We ran DFT-HSE06 on Ru2IrNi2Al5 (P4mm) (-3% uniaxial strain along [100]) and found that its calculated band gap is 0.0 eV. When PbCdSnS$_3$ (P3m1, no. 156) is calculated with HISS, the volume is 24 Å³/atom. When InGa$_4$AsSb$_4$ (R3m, no. 160) is calculated with PET-OMat-S (machine-learned potential), the shear modulus (Hill average) is 25.73 GPa, the Young's modulus (Hill average) is 64.53 GPa, the elastic constant C11 is 80.14 GPa, the elastic constant C12 is 26.26 GPa, the elastic constant C13 is 22.57 GPa and the elastic constant C33 is 90.94 GPa. We ran DFT-r2SCAN on YCuOS (R$\bar{3}$m, no. 166) (remark: without LO-TO splitting) and found that its highest zone-center phonon frequency is 470 cm-1. We ran DD-r2SCANH on Bi$_2$VSbO$_8$ (I$\bar{4}$, no. 82) and found that its calculated band gap is 3.9 eV. When MgZnGeO$_4$ (Cmc2$_1$, no. 36) is calculated with DFT-PBEsol, the mean electronic relative permittivity is 4.261 and the long-wavelength refractive index (mean over directions) is 2.064. We ran DFT-HSE06 on RhNiZn$_2$ (P4/mmm, no. 123) and found that its calculated band gap is 0.0 eV. When Co$_2$NiAl (P4/mmm, no. 123) (at 12 GPa) is calculated with DFT-PBEsol (remark: without LO-TO splitting), the highest zone-center phonon frequency is 393 cm-1. We ran DFT-HSE06 on Ba$_2$Bi$_2$O$_2$TeS$_2$ (C2/m, no. 12) and found that its density is 6.095 g/cm³, its mean distance to the nearest neighbour is 2.461 Å, its lattice constant a is 13.67 Å, its lattice constant b is 4.147 Å, its lattice constant c is 10.46 Å and its β of the conventional cell is 122.6 °. We ran DFT-r2SCAN on PtAuAgIn (P42/mmc) and found that its formation energy is -0.2 eV/atom. When LuMnNiGe$_2$ (I$\bar{4}$m2, no. 119) is calculated with DFT-HSE06 (remark: doubtful), the volume is 17 Å³/atom. When TlGaCl$_2$F$_4$ (C2/m, no. 12) is calculated with DFT-HSE06, the calculated band gap is 2.6 eV.